Simulation summary

formula	symmetry	case	theory	remark	result
quartz (SiO<sub>2</sub>)	P3<sub>2</sub>21, trigonal	interstitial H complexed with S at the O position, net spin 1 μB at charge 0 and 0 μB at charge -1, in a metastable form at charge 0	r2SCAN + one-dimensional multiphonon theory with HSE06 coupling	one charge is never the lowest (negative U); from an extrapolated curve; other routes probably dominate; such values missed their lab check badly, and real capture can be far faster	direct multiphonon capture cross-section at 300 K (hole capture at charge -1) 7.2e-21 cm²
InGaZnO<sub>4</sub>	P2/m, monoclinic	interstitial F complexed with Si at the Ga position, with its cations ordered, net spin 1 μB at charge +1 and 0 μB at charge 0, in a metastable form at charge 0	r2SCAN + one-dimensional multiphonon theory with HSE06 coupling	the same atoms are lower as another defect; one vibration describes it poorly; one charge would lose its carrier to a band; from an extrapolated curve; such values missed their lab check badly, and real capture can be far faster	direct multiphonon capture cross-section at 300 K (hole capture at charge 0) 1.8e-19 cm²
alpha-GaN	-	Ga monovacancy complexed with S at the N position, net spin 1 μB at charge -1 and 0 μB at charge -2	DD-r2SCAN + one-dimensional multiphonon theory with HSE06 coupling	such values missed their lab check badly, and real capture can be far faster	direct multiphonon capture cross-section at 300 K (electron capture at charge -1) 2.7e-21 cm²
4H-SiC	-	C monovacancy complexed with S at the C position, on the hexagonal site of C and the hexagonal site of C, net spin 1 μB at charge +1 and 0 μB at charge 0	HISS + one-dimensional multiphonon theory with HSE06 coupling	other routes probably dominate; such values missed their lab check badly, and real capture can be far faster	direct multiphonon capture cross-section at 300 K (electron capture at charge +1) 3.7e-18 cm²; direct multiphonon capture cross-section at 300 K (hole capture at charge 0) 6.6e-22 cm²
wurtzite AlN	-	native Al interstitial, net spin 0 μB at charge +1 and 1 μB at charge 0	HISS + one-dimensional multiphonon theory with HSE06 coupling	other routes probably dominate; such values missed their lab check badly, and real capture can be far faster	direct multiphonon capture cross-section at 300 K (electron capture at charge +1) 2.8e-15 cm²
alpha-Al<sub>2</sub>O<sub>3</sub>	-	O monovacancy complexed with Y at the Al position, net spin 0 μB at charge 0 and 1 μB at charge -1	HSE06 + one-dimensional multiphonon theory	such values missed their lab check badly, and real capture can be far faster	direct multiphonon capture cross-section at 300 K (electron capture at charge 0) 1.8e-16 cm²; direct multiphonon capture cross-section at 150 K (electron capture at charge 0) 2.8e-16 cm²; direct multiphonon capture cross-section at 450 K (electron capture at charge 0) 1.3e-16 cm²; direct multiphonon capture coefficient at 300 K (electron capture at charge 0) 3.4e-09 cm³/s; activation energy of the capture cross-section near 300 K (electron capture at charge 0) -0.02 eV
cassiterite (SnO<sub>2</sub>)	-	Ir at the Sn position, net spin 1 μB at charge +2 and 2 μB at charge +1	r2SCAN + one-dimensional multiphonon theory with HSE06 coupling	one charge would lose its carrier to a band; other routes probably dominate; such values missed their lab check badly, and real capture can be far faster	direct multiphonon capture cross-section at 300 K (electron capture at charge +2) 3.3e-22 cm²
h-BN	P63/mmc	vacancy of N, net spin 1 μB at charge 0 and 0 μB at charge -1	DD-r2SCAN + one-dimensional multiphonon theory with HSE06 coupling	such values missed their lab check badly, and real capture can be far faster	direct multiphonon capture cross-section at 300 K (electron capture at charge 0) 7.8e-18 cm²
Si-I	-	interstitial N complexed with a substitutional C impurity, net spin 0 μB at charge +1 and 1 μB at charge 0	HSE06 + one-dimensional multiphonon theory	the carrier changes its orbital on the way; such values missed their lab check badly, and real capture can be far faster	direct multiphonon capture cross-section at 300 K (hole capture at charge 0) 2.3e-15 cm²; direct multiphonon capture cross-section at 150 K (hole capture at charge 0) 1.7e-15 cm²; direct multiphonon capture cross-section at 450 K (hole capture at charge 0) 2.7e-15 cm²; direct multiphonon capture coefficient at 300 K (hole capture at charge 0) 3.5e-08 cm³/s; activation energy of the capture cross-section near 300 K (hole capture at charge 0) 0.01 eV
zinc-blende GaAs	F-43m	Te on As's site next to a vacancy of As, net spin 0 μB at charge +2 and 1 μB at charge +1	DD-r2SCAN + one-dimensional multiphonon theory with HSE06 coupling	one charge is never the lowest (negative U); one vibration describes it poorly; from an extrapolated curve; other routes probably dominate; such values missed their lab check badly, and real capture can be far faster	direct multiphonon capture cross-section at 300 K (electron capture at charge +2) 4.1e-15 cm²
cubic Sc<sub>2</sub>O<sub>3</sub>	Ia-3, cubic	interstitial H, net spin 1 μB at charge 0 and 0 μB at charge -1	HISS + one-dimensional multiphonon theory with HSE06 coupling	one charge is never the lowest (negative U); such values missed their lab check badly, and real capture can be far faster	direct multiphonon capture cross-section at 300 K (electron capture at charge 0) 1.9e-23 cm²
HfZrO4	Pc	Ag on Hf's site, net spin 0 μB at charge -1 and 1 μB at charge -2	r2SCAN + one-dimensional multiphonon theory with HSE06 coupling	the host also self-traps holes; other routes probably dominate; depends on where the coupling is taken; such values missed their lab check badly, and real capture can be far faster	direct multiphonon capture cross-section at 300 K (hole capture at charge -2) 2.8e-16 cm²